Calculated properties

In₂P₂Sr [P2₁/m, no. 11] | r2SCAN+rVV10 | distance between the nearest indium and phosphorus atoms: 2.59 Å | distance between the nearest strontium and phosphorus atoms: 3.02 Å
I₃NSr₃ [C2/m, no. 12] | r2SCAN+rVV10 | distance between the nearest strontium and nitrogen atoms: 2.28 Å | distance between the nearest strontium and iodine atoms: 3.32 Å
Si₃Sr₂Zn [Fmmm, no. 69] | DFT (r2SCAN) | dNN(Si–Si): 2.37 Å | distance between the nearest zinc and silicon atoms: 2.38 Å | distance between the nearest strontium and silicon atoms: 3.30 Å | distance between the nearest strontium and zinc atoms: 3.35 Å
Ca₂K₂O₆Os [C2/m, no. 12] | DFT (r2SCAN) | distance between the nearest osmium and oxygen atoms: 1.93 Å | distance between the nearest calcium and oxygen atoms: 2.30 Å | distance between the nearest potassium and oxygen atoms: 2.66 Å
FeV₂W [P4/mmm, no. 123] | DFT (r2SCAN) | distance between the nearest vanadium and iron atoms: 2.58 Å | distance between the nearest vanadium and tungsten atoms: 2.63 Å
Ba₂Sn [Pnma, no. 62] | DFT (r2SCAN) | distance between the nearest barium and tin atoms: 3.49 Å
Rb2KYbF6 [P21/c] | DFT (r2SCAN) | distance between the nearest ytterbium and fluorine atoms: 2.14 Å | distance between the nearest potassium and fluorine atoms: 2.59 Å | distance between the nearest rubidium and fluorine atoms: 2.80 Å
Au₃Cs₂Sb₄ [Fmmm, no. 69] | r2SCAN+rVV10 | distance between the nearest gold and antimony atoms: 2.68 Å | dNN(Cs–Cs): 3.71 Å
Ga₆GeIn₁₂ [R3̄, no. 148] | DFT (r2SCAN) | distance between the nearest gallium and germanium atoms: 2.72 Å | distance between the nearest indium and gallium atoms: 2.82 Å
Zr5AuIn4 [P4/mmm] | DFT (r2SCAN) | distance between the nearest zirconium and gold atoms: 2.97 Å | distance between the nearest zirconium and indium atoms: 3.14 Å
BaGe₂La [Cmcm, no. 63] | DFT (r2SCAN) | dNN(Ge–Ge): 2.58 Å | distance between the nearest lanthanum and germanium atoms: 3.22 Å | distance between the nearest barium and germanium atoms: 3.44 Å
wesselsite (CuO₁₀Si₄Sr) | r2SCAN+U | distance between the nearest silicon and oxygen atoms: 1.59 Å | distance between the nearest copper and oxygen atoms: 1.93 Å | distance between the nearest strontium and oxygen atoms: 2.53 Å
Rb4Hf3S14 [C2/c] | r2SCAN+rVV10 | dNN(S–S): 2.09 Å | distance between the nearest hafnium and sulfur atoms: 2.43 Å | distance between the nearest rubidium and sulfur atoms: 3.25 Å
FeMo₅V₆ [Immm, no. 71] | DFT (r2SCAN) | distance between the nearest vanadium and molybdenum atoms: 2.59 Å | distance between the nearest vanadium and iron atoms: 2.62 Å
CeLi₂Pb₃Se₆ [C2/m, no. 12] | r2SCAN+rVV10 | distance between the nearest cerium and selenium atoms: 2.84 Å | distance between the nearest lithium and selenium atoms: 2.84 Å | distance between the nearest lead and selenium atoms: 3.01 Å
AlHgInTe₄ [I4̄, no. 82] | r2SCAN+rVV10 | distance between the nearest aluminum and tellurium atoms: 2.63 Å | distance between the nearest indium and tellurium atoms: 2.81 Å | distance between the nearest mercury and tellurium atoms: 2.84 Å
Ag₂Al₉La₃ [Immm, no. 71] | DFT (r2SCAN) | distance between the nearest silver and aluminum atoms: 2.63 Å | dNN(Al–Al): 2.70 Å | distance between the nearest lanthanum and aluminum atoms: 3.24 Å
Ag₂Ga₂La₅ [Cmce, no. 64] | DFT (r2SCAN) | dNN(Ga–Ga): 2.57 Å | distance between the nearest lanthanum and silver atoms: 3.18 Å | distance between the nearest lanthanum and gallium atoms: 3.20 Å
As₂BaNi₃ [C2/m, no. 12] | DFT (r2SCAN) | distance between the nearest nickel and arsenic atoms: 2.28 Å | distance between the nearest barium and arsenic atoms: 3.31 Å
Ge₂Mg₃PdY₃ [P6̄2m, no. 189] | DFT (r2SCAN) | distance between the nearest magnesium and palladium atoms: 2.76 Å | distance between the nearest magnesium and germanium atoms: 2.83 Å | distance between the nearest yttrium and palladium atoms: 3.04 Å
Al₃Ni₁₂Sb [P4/mmm, no. 123] | DFT (r2SCAN) | distance between the nearest nickel and aluminum atoms: 2.48 Å | dNN(Ni–Ni): 2.48 Å | distance between the nearest nickel and antimony atoms: 2.53 Å
Au₃Ba₂Ge₅ [Ibam, no. 72] | DFT (r2SCAN) | distance between the nearest gold and germanium atoms: 2.64 Å | dNN(Ge–Ge): 2.65 Å | distance between the nearest barium and germanium atoms: 3.47 Å
AuPt₂Y₃Zn₃ [P6̄2m, no. 189] | DFT (r2SCAN) | distance between the nearest gold and zinc atoms: 2.69 Å | distance between the nearest platinum and zinc atoms: 2.76 Å | distance between the nearest yttrium and platinum atoms: 2.93 Å
Nb₆RhSb [Pm3̄, no. 200] | DFT (r2SCAN) | dNN(Nb–Nb): 2.55 Å | distance between the nearest niobium and rhodium atoms: 2.90 Å | distance between the nearest niobium and antimony atoms: 2.93 Å